Computed values

formula	symmetry	method	remark	maximum zone-center phonon frequency (no LO-TO splitting) [cm^-1]
CuNiP	P4/nmm	DFT-PBEsol	without LO-TO splitting	398